AlGeTe (R-3m) was studied in HSE06 hybrid DFT, where its computed smallest direct gap equals 1.26 eV, its computed energy gap including spin-orbit interaction equals 1.19 eV and its computed minimum direct band gap with spin-orbit coupling equals 1.19 eV.